With r2SCAN+D3(BJ), we obtain for Mo2Ge3 [C2/m] a DOS within ~0.4 eV of E$_{F}$ of 0.521 states/eV per atom.
Calculations on Ca$_{3}$Cu$_{2}$ [P4/mbm] with PBEsol yield a DOS within ~0.4 eV of E$_{F}$ of 0.668 states/eV per atom.
With r²SCAN, we obtain for ordered Ta$_{0.5}$Nb$_{0.5}$VN$_{2}$ [P$\bar{6}$m2] a DOS within ~0.4 eV of E$_{F}$ of 0.288 states/eV per atom.
With HSE06, we obtain for Ru at the Cu position (Ru$_{\mathrm{Cu}}$) in Sr$_{2}$CuO$_{3}$ [Immm] (substituted fraction x = 1/5) a DOS within ~0.4 eV of E$_{F}$ of 0.051 states/eV per atom, a spin polarization near the Fermi level of -11.61 %, a total magnetization of the cell of 4 μB and a maximum spin magnetic moment on a single atom of 1.867 μB.